[SOGGA11] paramontroseite VO₂, -2.4% biaxial strain in the (010) plane: density of states within about 0.4 eV of the Fermi level = 0.583 states/eV per atom, spin polarisation near the Fermi level = 76.42 %, largest spin moment on one atom = 0.978 μB
[DFT (LDA)] MoSn4S10 in P-3m1: density of states within about 0.4 eV of the Fermi level = 0.201 states/eV per atom
[WC] NbCr₃Cu₂S₈ in R3̄m: density of states within about 0.4 eV of the Fermi level = 0.364 states/eV per atom, spin polarisation near the Fermi level = 31.12 %, largest spin moment on one atom = 2.720 μB
[DFT-r2SCAN] WMgSe₄ in P2/c: density of states within about 0.4 eV of the Fermi level = 0.220 states/eV per atom
[DFT (LDA)] Cr5Al2CN2 in R-3m, spins ferromagnetic: density of states within about 0.4 eV of the Fermi level = 0.949 states/eV per atom, spin polarisation near the Fermi level = 23.38 %, largest spin moment on one atom = 1.854 μB
[r2SCAN-L] Ga₃In₃N₃PAs₂ in P1: density of states within about 0.4 eV of the Fermi level = 0.153 states/eV per atom
[PBEsol+SOC] Pb₂Rh₂U in I4/mmm: density of states within about 0.4 eV of the Fermi level = 1.596 states/eV per atom, largest spin moment on one atom = 2.237 μB, largest orbital moment on one atom, in size = 3.744 μB
[HISS] Ir2CoPdSi2 in P3m1: density of states within about 0.4 eV of the Fermi level = 0.269 states/eV per atom, spin polarisation near the Fermi level = -8.61 %, largest spin moment on one atom = 2.275 μB
[DFT-r2SCAN] GaCr in Pm3̄m, +1.6% uniaxial strain along [111], other dimensions held: density of states within about 0.4 eV of the Fermi level = 0.354 states/eV per atom, largest spin moment on one atom = 3.687 μB, energy relative to the unstrained cell = 2.210 meV/atom, uniaxial stress, positive in tension = 3.034 GPa
[DFT-PBEsol] Bi₃Sn₄In₄Sb in P4̄3m, at 2 GPa (remark: doubtful): density of states within about 0.4 eV of the Fermi level = 0.318 states/eV per atom
[TM] VTi5C6 in C2/m, -0.75% biaxial strain in the (100) plane: density of states within about 0.4 eV of the Fermi level = 0.251 states/eV per atom
[DFT (LDA)] ZrSeTe in C2: density of states within about 0.4 eV of the Fermi level = 0.232 states/eV per atom
[DFT-r2SCAN] Bi₂K₆SC₄O₁₆ in Fd3̄: density of states within about 0.4 eV of the Fermi level = 0.193 states/eV per atom
[DFT-HSE06] BaCa2Zn11 in Immm, +3.38% shear strain between [001] and [100]: density of states within about 0.4 eV of the Fermi level = 0.304 states/eV per atom, energy relative to the unstrained cell = 1.533 meV/atom, shear stress = 0.734 GPa
[SCAN+rVV10] Co₁₂Mo₂WTi in P6̄m2 (remark: doubtful: a missing or small moment may come from starting with too little spin, or none): density of states within about 0.4 eV of the Fermi level = 0.821 states/eV per atom
[SOGGA] BiY₂Se in Fd3̄m: density of states within about 0.4 eV of the Fermi level = 0.397 states/eV per atom
[DFT-r2SCAN] Nb₉Ta₂ in C2/m, +4.5% uniaxial strain along [001]: density of states within about 0.4 eV of the Fermi level = 1.330 states/eV per atom, energy relative to the unstrained cell = 8.206 meV/atom, uniaxial stress, positive in tension = 2.553 GPa
[DFT-PBEsol] Sb₆GaP₄As₃ in R3m, on the lattice of In6GaP4As3: density of states within about 0.4 eV of the Fermi level = 0.508 states/eV per atom
[DFT-PBEsol] Nb₃BaO₈ in C2/m: density of states within about 0.4 eV of the Fermi level = 0.429 states/eV per atom
[AM05] H₆NiO₃F₃ in R3m: density of states within about 0.4 eV of the Fermi level = 0.203 states/eV per atom, spin polarisation near the Fermi level = 95.74 %, largest spin moment on one atom = 0.758 μB
[DFT-r2SCAN] Tl₃AlNi₆Y₂ in C2/m, +1% biaxial strain in the (100) plane: density of states within about 0.4 eV of the Fermi level = 0.825 states/eV per atom, energy relative to the unstrained cell = 1.127 meV/atom, mean in-plane stress, positive in tension = 1.105 GPa
[DFT-PBEsol] TiNi4Zn2Ge in Immm: density of states within about 0.4 eV of the Fermi level = 0.548 states/eV per atom, shear modulus (Hill average) = 52.07 GPa, Young's modulus (Hill average) = 141.9 GPa, highest zone-centre vibration of the computed cell = 329.0 cm⁻¹, energy relative to the P4/mmm order with 100% unlike pairs = -6.580 meV/atom, Poisson's ratio (Hill average) = 0.363
[DFT-r2SCAN] TaMo₂TiS₈ in P6̄m2: density of states within about 0.4 eV of the Fermi level = 0.294 states/eV per atom
[DFT-HSE06] Au₃CuNi₂Pt₆Ir₄ in P1: density of states within about 0.4 eV of the Fermi level = 0.702 states/eV per atom
[WC] Hf3TiBi2As2 in P3m1: density of states within about 0.4 eV of the Fermi level = 0.374 states/eV per atom
[DFT (LDA)] V3Se in I-42m, +4.5% uniaxial strain along [001]: density of states within about 0.4 eV of the Fermi level = 0.993 states/eV per atom
[DFT-r2SCAN] Sn₆S₂SeTe₃ in Pmmm: density of states within about 0.4 eV of the Fermi level = 0.097 states/eV per atom
[r2SCAN+D4] Ag₄Mg₆Ba in P6̄m2, +6.75% shear strain between [11-20] and [0001]: density of states within about 0.4 eV of the Fermi level = 0.503 states/eV per atom
[mBEEF] Ni₃CoTi₄Si₄ in Pm: density of states within about 0.4 eV of the Fermi level = 0.604 states/eV per atom
[DFT-r2SCAN] Hf5TiC2N4 in C2/m: density of states within about 0.4 eV of the Fermi level = 0.272 states/eV per atom
[HSE06+D3(BJ)] 4Hb-TaS2 in P63/mmc, +1.5% biaxial strain in the (0001) plane (remark: doubtful: the cells may be in different spin or electronic states, so their differences needn't come from the stated change): density of states within about 0.4 eV of the Fermi level = 0.423 states/eV per atom
[DFT-PBEsol] NbCoNiAl in P4/nmm: density of states within about 0.4 eV of the Fermi level = 0.724 states/eV per atom, spin polarisation near the Fermi level = -15.44 %, energy relative to the F-43m order = -19.39 meV/atom